DFT results

Q: What does optB88-vdW//rev-vdW-DF2 give for the CH3C(O)O/Mo(321) adsorption system (remark: the same calculation in rev-vdW-DF2 missed its lab check)?
A: The formation energy w.r.t. CH4(g) + H2O(g) + H2(g) is -0.33 eV.

Q: What does DD-PBE0 give for N on O's site in amorphous InGaZnO4 (at an O site originally bonded to Ga at 1.82 Å, Zn at 2.01 Å, In at 2.11 Å, Fermi level at the conduction band minimum, against ½N2 and ½O2) (remark: a learned potential made the glass; not checked against measurements, and a related check on crystals missed; a single hole may be bound too weakly; one site in one model)?
A: The E_f (q = 0) is 4.69 eV.

Q: What does r²SCAN+rVV10//rev-vdW-DF2 give for Ta(NH)F4_ad on N-term. ε-TaN(10-11) (remark: the same calculation in rev-vdW-DF2 missed its lab check; some starts fell apart, so it may be short-lived)?
A: The formation energy taking Ta(s), HF(g), NH3(g) and H2(g) as the reference states is -9.34 eV.

Task: estimate the RPBE//rev-vdW-DF2 result for CH3O adsorbed on Ni(111) (remark: the same calculation in rev-vdW-DF2 missed its lab check).
Answer: formation energy w.r.t. CH4(g) + H2O(g) + H2(g) 1.36 eV

Task: estimate the r²SCAN+rVV10//rev-vdW-DF2 result for MoF adsorbed on the Si-terminated (112) surface of tetragonal MoSi2 (remark: the same calculation in rev-vdW-DF2 missed its lab check; some starts fell apart, so it may be short-lived).
Answer: energy of formation from Mo(s), HF(g) and H2(g) -1.26 eV

Task: estimate the r²SCAN+rVV10//rev-vdW-DF2 result for Co(PF3)4 adsorbed on Si-terminated CoSi2(111) (remark: the same calculation in rev-vdW-DF2 missed its lab check; the surface itself rearranges).
Answer: formation energy taking Co(s), HF(g), PH3(g) and H2(g) as the reference states -8.24 eV

Q: What does DFT (r2SCAN) give for As on Ga's site near the interface of Al2O3 on As-terminated In0.5Ga0.5As(001) (2.2 Å into the In0.5Ga0.5As from interface 2, the lower As-terminated (001) face of In0.5Ga0.5As against Al2O3, at a site bonded to 4 As, Fermi level at the VBM of In0.5Ga0.5As, against grey As and α-Ga) (remark: one site in one model; includes a wider rearrangement of the stack; not checked against measurements)?
A: The E_f (q = +2) is 1.31 eV.

Q: What does HISS give for holes self-trapped as a peroxide in the +2 charge state in amorphous indium zinc oxide (In:Zn atomic ratio 1:3) (on atoms within a few Å of an O site at the top of the valence band, originally bonded to Zn at 1.98 Å, Zn at 1.98 Å, In at 2.07 Å, Zn at 2.14 Å, Fermi level at the conduction band minimum, against the perfect film) (remark: a learned potential made the glass; not checked against measurements, and a related check on crystals missed; one site in one model)?
A: The E_f (q = +2) is 3.52 eV.

Q: What does optB88-vdW//rev-vdW-DF2 give for cyclo-[CH2CH2CHCHCH] on Al-terminated Al3Ti(110) (remark: the same calculation in rev-vdW-DF2 missed its lab check)?
A: The formation energy w.r.t. CH4(g) + H2(g) is 4.59 eV.

Task: estimate the r²SCAN+rVV10//rev-vdW-DF2 result for CH3CH2CH adsorbed on Si-terminated PtSi(011) (axes b < a < c) (remark: the same calculation in rev-vdW-DF2 missed its lab check).
Answer: formation energy w.r.t. CH4(g) + H2(g) 2.14 eV

Q: What does RPBE//rev-vdW-DF2 give for the cyclo[C(CC)CCHCCHCH] surface species on ruthenium (10-11) (remark: the same calculation in rev-vdW-DF2 missed its lab check)?
A: The formation energy w.r.t. CH4(g) + H2(g) is 10.94 eV.

Task: estimate the RPBE//rev-vdW-DF2 result for AlClI3 on Al/Sc-terminated Al3Sc(111) (remark: the same calculation in rev-vdW-DF2 missed its lab check; some starts fell apart, so it may be short-lived).
Answer: formation energy taking Al(s), HCl(g), HI(g) and H2(g) as the reference states -4.71 eV

Q: What does RPBE//rev-vdW-DF2 give for CHC on Al/Ir-terminated IrAl(110) (remark: the same calculation in rev-vdW-DF2 missed its lab check)?
A: The formation energy w.r.t. CH4(g) + H2(g) is 3.54 eV.

Task: estimate the rev-vdW-DF2 result for SiI2N(CH3)2 adspecies on the Si termination of C54 TiSi2(111) (remark: this method missed its lab check).
Answer: formation energy, gas references CH4, NH3, SiH4, HI and H2 -1.55 eV

Task: estimate the RPBE//rev-vdW-DF2 result for Me-amd adsorbed on Al/Ni-terminated NiAl(110) precovered with 12.8 Al per nm² (0.94 nm² cell, Me-amd: N,N'-dimethylacetamidinate) (remark: the same calculation in rev-vdW-DF2 missed its lab check on clean surfaces).
Answer: formation energy w.r.t. CH4(g) + NH3(g) + H2(g) 5.05 eV and ΔE_ads relative to the clean surface (positive = weaker adsorption) -0.01 eV

Q: What does rev-vdW-DF2 give for the CHNC(CH3)NC/Co(0001) adsorption system (remark: this method missed its lab check; some starts fell apart, so it may be short-lived)?
A: The formation energy w.r.t. CH4(g) + NH3(g) + H2(g) is 5.16 eV.

Task: estimate the RPBE//rev-vdW-DF2 result for the RhO/Rh(211) adsorption system (remark: the same calculation in rev-vdW-DF2 missed its lab check).
Answer: energy of formation from Rh(s), H2O(g) and H2(g) 0.63 eV

Q: What does RPBE//rev-vdW-DF2 give for CH2C(C)OH adsorbed on Ir(211) (remark: the same calculation in rev-vdW-DF2 missed its lab check)?
A: The formation energy w.r.t. CH4(g) + H2O(g) + H2(g) is 3.98 eV.

Q: What does RPBE//rev-vdW-DF2 give for CH2CH on Si-terminated Mo3Si(110) (remark: the same calculation in rev-vdW-DF2 missed its lab check)?
A: The formation energy w.r.t. CH4(g) + H2(g) is 2.50 eV.

Task: estimate the optB88-vdW//rev-vdW-DF2 result for CH3CH2C on Co/Si-terminated CoSi(100) (remark: the same calculation in rev-vdW-DF2 missed its lab check).
Answer: formation energy w.r.t. CH4(g) + H2(g) 2.25 eV

Q: What does rev-vdW-DF2 give for CH3C(C)CH3 on Si-terminated Mo5Si3(110) (remark: this method missed its lab check)?
A: The formation energy w.r.t. CH4(g) + H2(g) is 2.88 eV.

Task: estimate the RPBE//rev-vdW-DF2 result for atomically adsorbed carbon on the silicon-terminated (210) face of HfSi (indexed with b < c < a) (remark: the same calculation in rev-vdW-DF2 missed its lab check; the surface itself rearranges).
Answer: formation energy w.r.t. CH4(g) + H2(g) 2.79 eV

Task: estimate the HISS result for holes self-trapped as a peroxide in the +2 charge state in amorphous gallium zinc oxide (Ga:Zn atomic ratio 5:1) (on atoms within a few Å of an O site at the top of the valence band, originally bonded to Ga at 1.90 Å, Ga at 1.90 Å, Zn at 2.07 Å, Ga at 2.29 Å, Fermi level at the conduction band minimum, against the perfect film) (remark: a learned potential made the glass; not checked against measurements, and a related check on crystals missed; one site in one model).
Answer: E_f (q = +2) 5.68 eV

Q: What does HISS give for Ga-on-Hf substitutional defect near the amorphous HfO2/amorphous InGaZn4O7 heterointerface (3.8 Å into the amorphous HfO2 from interface 1, at a site bonded to 7 O, Fermi level at the VBM of amorphous InGaZn4O7, against α-Ga and hcp Hf) (remark: one site in one model; includes a wider rearrangement of the stack; not converged with the cell's size; a hybrid's energy for a metal is a doubtful reference; not checked against measurements)?
A: The E_f (q = 0) is 7.74 eV.

Task: estimate the hybrid DFT (HSE06) result for interstitial H near the interface of pseudomorphic Si0.5Ge0.5 on Si(001) (6.8 Å into the Si from interface 1, bonded to 2 Si at charge +1, bonded to 1 Si at charge -1, Fermi level at the VBM of Si0.5Ge0.5, against H2 molecules) (remark: one site in one model; not checked against measurements).
Answer: E_f (q = +1) 1.39 eV, E_f (q = 0) 1.79 eV and E_f (q = -1) 1.91 eV

Task: estimate the HISS result for interstitial hydrogen near the interface between amorphous Al2O3 and the underlying amorphous InGa3Zn2O8 (d = 0.6 Å from interface 1 into a-InGa3Zn2O8, bonding: 1 O (q = +1), 1 Zn (q = -1), E_F = VBM of a-InGa3Zn2O8, reference: molecular H2) (remark: one site in one model; not checked against measurements).
Answer: E_f (q = 0) 2.37 eV and E_f (q = -1) 4.59 eV

Task: estimate the hybrid DFT (HSE06) result for Cl on O's site in amorphous In-Zn oxide (In:Zn = 1:1) (at an O site originally bonded to Zn at 1.93 Å, In at 2.11 Å, In at 2.13 Å, In at 2.62 Å, Fermi level at the conduction band minimum, against ½Cl2 and ½O2) (remark: a learned potential made the glass; not checked against measurements; one site in one model; includes a lasting rearrangement of the glass).
Answer: E_f (q = +1) 0.62 eV

Q: What does optB88-vdW//rev-vdW-DF2 give for SiHCl2 adsorbed on Cu(111) (remark: the same calculation in rev-vdW-DF2 missed its lab check)?
A: The formation energy w.r.t. HCl(g) + SiH4(g) + H2(g) is -2.25 eV.

Q: What does rev-vdW-DF2 give for H/NiSi(111) (Ni/Si termination, Cl precoverage 3.5 nm⁻²) (lateral cell area: 1.16 nm²) (remark: this method missed its lab check on clean surfaces; the layer rearranges into a higher form than its reference, and a lower one may exist)?
A: The ΔE_f (vs. H2(g)) is -0.09 eV and the ΔE_ads relative to the clean surface (positive = weaker adsorption) is 0.52 eV.

Q: What does HSE06 (relaxed in HSE06) give for an interstitial N2 molecule in amorphous In-Ga oxide (In:Ga = 2:1) (at a site beside a void where it rests at charge 0 as an N2 molecule, with N bonded to no metal, and N bonded to In at 2.48 Å, Fermi level at the conduction band minimum, against N2 gas) (remark: a learned potential made the glass; not checked against measurements; without dispersion; one site in one model)?
A: The E_f (q = 0) is 2.80 eV.

Q: What does DFT (r2SCAN) give for a-InGaZnO (In:Ga:Zn = 2:1:1) with one O atom replaced by N (in place of an O atom that was bonded to Ga at 1.86 and 1.90 Å and In at 2.05 Å, Fermi level at the bottom of the conduction band, with 1/2 N2 and 1/2 O2 as references) (remark: a learned potential made the glass; not checked against measurements, and a related check on crystals missed; one site in one model)?
A: The E_f (q = +1) is 5.40 eV and the E_f (q = -1) is 4.32 eV.

Task: estimate the HISS result for oxygen vacancy near the Al2O3/Ge(001) interface (3.4 Å into the amorphous Al2O3 from interface 2, the lower (001) face of Ge against Al2O3, at a site bonded to 3 Al, Fermi level at the VBM of Ge, against O2 molecules) (remark: one site in one model; a nearby site is lower; a lower state of another sort isn't counted; includes a wider rearrangement of the stack; not checked against measurements).
Answer: E_f (q = 0) 6.80 eV